Simulation summary

When the reaction MgCl2(PMe3)2* + 2 H* (on O) → Mg vacancy holding 2 H + MgCl2(PMe3)2(g) at a top Mg atom (originally bonded to 5 O) on MgO (100) surface, no adsorbates (periodic surface cell, 1.41 nm² in area) is calculated with HSE06-D3(BJ)//r2SCAN+rVV10 (remark: not checked against measurements; a state may be metastable), the energy change on desorption of the etch product is 3.36 eV.